Simulation summary

Within r²SCAN+rVV10, the antipolar Pbca phase of HfO2 with 12.5% cation-site V and 6.25% anion-site N substitution (unstressed, disorder represented by a single Hf28V4O60N4 quasirandom cell) is found to have a volume per cation site of 32.24 Å³.
Within PBEsol, perovskite-phase SrTiO3 (film orientation: (111), biaxial strain: +2%, space group: Cc, No. 9) (remark: not checked against measurements; functionals give different space groups) is found to have a strain energy relative to the stress-free cell of 44.4 meV per formula unit and a mean in-plane stress (positive if tensile) of 5.9 GPa.
A surface Hf atom (bonded to 6 O, and to O of the adsorbate; 3.2 Å below the adsorbate-free surface's top heavy atom) beside intact adsorbed acetylacetone (enol) on amorphous HfO2 surface with OH at an areal density of 6.7 nm⁻² (θ = 0.84 nm⁻²) was studied in PBEsol ΔSCF on r²SCAN+rVV10 geometries (remark: its lab check passed, but had no case like this; one small patch, and a learned potential made the glass; less sure for a transition metal in a compound), where its core-level Hf 4f7/2 binding-energy shift (relative to the substrate's own line) equals 0.30 eV.
gaseous SeCl2 (name: selenium dichloride) was studied in ωB97M-V//ωB97X-D3(BJ), where its Se 4p share of the orbital emptied by vertical ionization equals 70 %, its Cl 3p share of the orbital emptied by vertical ionization equals 29 % and its root-mean-square radius of the orbital emptied by vertical ionization equals 1.7 Å.
the gas-phase reaction CO → C + O was studied in ωB97M-V//PBE0-D3(BJ) (remark: not checked against measurements), where its reaction enthalpy at 298 K equals 1078.7 kJ/mol.
Within r2SCAN, interstitial C at the coincidence interface of B20 CoSi(001) with Ti(0001) (ground-state site, 1 solute atom / 1.15 nm², 6:15 surface-cell match, in-plane rotation 0°, strain in Ti 3.4% and -0.5%) (remark: an idealized interface, with no sites tried inside the Ti; the partner has distorted; the host has moments that may be an artifact; the interface was relaxed in a higher electronic state) is found to have a shortest C-Ti distance from the solute of 2.00 Å, a shortest C-Co distance from the solute of 2.05 Å and a Voronoi volume of the C solute of 9.3 Å³.
BH3 adsorbed on Rh(111) already carrying 7.0 Cl adatoms per square nanometre (surface cell area 1.01 nm²) was studied in optB88-vdW//rev-vdW-DF2 (remark: the same calculation in rev-vdW-DF2 missed its lab check on clean surfaces), where its adsorption energy (negative if bound) equals -1.27 eV and its change in adsorption energy from the clean surface (positive if weaker) equals 1.17 eV.
Within RPBE-D3//r²SCAN+rVV10, C2H2 on mono-H-terminated Si(100)-(2×1), both dimer atoms carrying one H each (intact molecule, surface coverage 0.85 nm^-2) (remark: not checked against measurements; at best metastable, as a reacted form is lower in r2SCAN+rVV10) is found to have an adsorption energy (negative if bound) of -0.14 eV.
Within HSE06 (relaxed in HSE06), the O-site F dopant in amorphous InGaZnO (In/Ga/Zn = 2/1/1) (on a fourfold-coordinated O site with In neighbors at 2.10, 2.17, 2.19 and 2.38 Å in the defect-free host) (remark: a learned potential made the glass; not checked against measurements; one site in one model; the ion has left its site, so it's more like an interstitial near a neutral vacancy) is found to have a transition level below conduction band (+1/-1) of -0.63 eV.
Within r²SCAN+rVV10//rev-vdW-DF2, the reaction Ti(cyclo[CCHCHCHCH])(Cp)* → Ti(Cp)* + cyclo[CCHCHCHCH]* on Al-terminated Al3Ti(110) (remark: the same calculation in rev-vdW-DF2 missed its lab check) is found to have an activation barrier from the adsorbed reactant of 0.53 eV.
Within DD-RSH-CAM, the W interstitial in 2H-AlN (remark: a lower state may be missing; the guest may have taken a host atom's site; spin-orbit coupling matters here, and is left out; less sure for a partly filled d or f shell; this method missed its lab check) is found to have a transition level above valence band (+5/+4) of 0.90 eV, a transition level below conduction band (+5/+4) of 5.50 eV, a transition level above valence band (+4/+3) of 1.52 eV and a transition level below conduction band (+4/+3) of 4.87 eV.
Within DD-PBE0 on HSE06 geometries, interstitial O next to interstitial O in bixbyite In2O3 [Ia-3] (charge +1, spin 1/2, about C1 symmetry, nucleus: In with 6 O at 2.09 to 2.23 Å, 2.2 Å from the atom with the most spin) (remark: the isotropic part lacks core polarization) is found to have an isotropic ¹¹⁵In hyperfine coupling a of -31.1 MHz and an axial ¹¹⁵In hyperfine coupling b (A∥ = a + 2b) of -0.97 MHz.
The reaction Hf(NMe2)4 → C8H23HfN4* + H* (by C-H scission; Hf(NMe2)4 = tetrakis(dimethylamido)hafnium) at a full inhibitor layer of (dimethylamino)trimethylsilane (bound by SiMe3(NMe2) → SiC5H14N* + ½ H2; 1.9 per nm²), less one molecule per cell, on bare Ru(0001) (1.57 nm² cell, gas at 10 Pa) was studied in transition-state theory on optB88-vdW//r²SCAN+rVV10 (remark: not checked against measurements; an unconfirmed saddle; the inhibitors move aside, over an unknown barrier; with estimated vibrations), where its log10 of the rate constant of the reaction from the adsorbed state in s⁻¹ (250 °C) equals 12.8, its log10 of the reverse rate constant in s⁻¹ (250 °C) equals 4.0 and its log10 of the reaction probability per collision (250 °C) equals 0.0.
Within r2SCAN, an O atom (bonded to 4 In at 2.05 to 2.27 Å) in low-density amorphous InGaZnO4 (5.53 g/cm³) (sample 5, generated by quenching, no defect introduced) (remark: such values missed their lab check; a learned potential made the glass) is found to have a quadrupole coupling C_Q of ¹⁷O of 1.68 MHz and a field-gradient asymmetry η of 0.82.
A gain peak (mostly the antisymmetric C-H stretch of CH3 bonded to Si) in the infrared difference spectrum (after less before, reacting groups only, field normal to the surface, 20 cm-1 line width) of the step SiMe3(NMe2) → SiMe3* + NMe2* on clean α-Al2O3(0001) surface (cell area 1.4 nm²) was studied in r²SCAN+rVV10 (remark: such values missed their lab check in r2SCAN+rVV10; the product may have lower forms), where its harmonic wavenumber equals 3090 cm-1.
A surface C atom (bonded to 3 H, and to B of the adsorbate; 1.1 Å below the adsorbate-free surface's top heavy atom) beside reacted BCl3 (split into CH3BCl2 (with CH3 from the slab, with no bond to the surface) and Cl (on Si)) on TMS-functionalized α-cristobalite SiO2(101) with 2.4 O-TMS and 2.4 OH per nm² (θ = 0.61 nm⁻²) was studied in r²SCAN on r²SCAN+rVV10 geometries (remark: one of several forms of this termination; other products may be lower), where its Bader charge of C (ground state) equals -0.75 e and its Bader charge of C (with the core hole, counting its charge) equals -1.45 e.
a-In-Ga-Zn-O (In:Ga:Zn = 1:4:1) containing an H_i defect (average of all samples) was studied in DD-PBE0 + transition-state theory with r²SCAN prefactors (remark: a learned potential made the glass; the activation energy is too high, to judge by measurements), where its log10 of the defect's diffusivity in cm²/s (charge +1, at 100 °C) equals -20.4, its log10 of the defect's diffusivity in cm²/s (charge +1, at 200 °C) equals -16.4, its log10 of the defect's diffusivity in cm²/s (charge +1, at 300 °C) equals -13.8 and its log10 of the defect's diffusivity in cm²/s (charge +1, at 400 °C) equals -11.9.
A Ga atom (neighbours O at 1.90, 1.92, 1.93, 1.95 and 2.00 Å; nearest metal Ga at 2.89 Å; 2.28 Å from the defect) at an O vacancy (charge +2; the missing O was bonded to 1 Ga and 2 Zn; nearest metals Ga at 2.3 Å, Zn at 2.9 Å, Ga at 2.9 Å, Zn at 2.9 Å and Ga at 3.3 Å) in amorphous Ga-Zn oxide (Ga:Zn = 5:1) was studied in r2SCAN (remark: not checked against measurements; a learned potential made the glass; without the cell's charged background, about 0.2 eV higher per unit of positive charge; with the core hole its sign may differ), where its initial-state Ga 1s binding-energy shift (relative to its element's mean in the defect-free film) equals 0.42 eV and its initial-state Ga 1s binding-energy shift (relative to the same atom without the defect) equals 0.57 eV.
The reaction SiH2Cl2(g) → SiHCl2* + H* (dissociative adsorption; SiHCl2 goes to the Si atom and H to the Ge atom) at the two atoms of one dimer (bare Si and bare Ge) on clean 2×1 surface of pseudomorphic Si0.5Ge0.5(001) with the Si in-plane lattice parameter (in-plane strain −2.0%) (2.36 nm² surface cell) was studied in transition-state theory on HSE06-D3(BJ)//r²SCAN+rVV10 (remark: r2SCAN+rVV10 missed its lab check on barriers; one random arrangement of the alloy), where its log10 of the rate constant of crossing the barrier in s⁻¹ (from the adsorbed state, 800 °C) equals 9.9 and its log10 of the rate constant of crossing the barrier in s⁻¹ (from the adsorbed state, 1000 °C) equals 10.2.
the gas-phase dissociative ionization e⁻ + Pt(MeCp)Me2 → Pt(MeCp)Me + CH3⁺ + 2 e⁻ was studied in PBE0-D3(BJ)//ωB97X-D3(BJ) (remark: not checked against measurements; a ground state's spin is unsure), where its thermochemical threshold energy at 0 K equals 12.53 eV.
Within r2SCAN, beryllium replacing boron at the intrinsic stacking fault on the (111) plane in BN [F-43m, #216] (charge state -1) (remark: not checked against measurements) is found to have a segregation energy (on the site nearest the fault plane, negative if bound, from the side of the polar fault on which the guest's energy is lower) of -0.055 eV.
the Cp-covered Al3Ta(110) surface terminated by Al (surface cell area 1.4 nm²) was studied in optB88-vdW//rev-vdW-DF2 (remark: not checked against measurements), where its mean formation energy per adsorbate (0.7 per nm², against CH4(g) and H2(g)) equals 4.84 eV, its mean formation energy per adsorbate (1.4 per nm², against CH4(g) and H2(g)) equals 4.85 eV, its mean formation energy per adsorbate (2.2 per nm², against CH4(g) and H2(g)) equals 4.91 eV, its mean formation energy per adsorbate (2.9 per nm², against CH4(g) and H2(g)) equals 5.04 eV, its mean formation energy per adsorbate (3.6 per nm², against CH4(g) and H2(g)) equals 5.17 eV and its mean formation energy per adsorbate (4.3 per nm², against CH4(g) and H2(g)) equals 5.37 eV.
MoO2Cl2 adsorbed on a full inhibitor layer of butylphosphonic acid (bound by BuPO3H2 + OH* → PC4H10O3* + H2O; 3.4 per nm²), less one molecule per cell, on a-MoO3 with 4.1 OH/nm² (Mo native oxide model) (1.46 nm² supercell) was studied in r²SCAN+rVV10 (remark: one patch of a glass that a learned potential made; the reference layer relaxed to a lower form), where its shortest distance from the molecule's Mo to an inhibitor's O equals 2.35 Å, its height of the precursor's Mo above the undisturbed layer's top heavy atom equals -1.6 Å and its net Bader charge of the adsorbed molecule equals -0.08 e.
An O atom (bonded to 1 Ga and 3 Zn; to 1 Ga and 2 Zn without the defect; 3.13 Å from the defect) at an O vacancy (charge 0; the missing O was bonded to 2 Ga and 2 Zn; nearest metals Ga at 1.6 Å, Ga at 1.7 Å, Zn at 2.6 Å, Zn at 2.8 Å and Zn at 3.3 Å) in non-crystalline Ga-Zn oxide of metal composition Ga:Zn = 1:2 was studied in r2SCAN (remark: such values missed their lab check; a learned potential made the glass; includes a lasting rearrangement of the glass), where its quadrupole coupling C_Q of ¹⁷O equals -1.80 MHz and its field-gradient asymmetry η equals 0.47.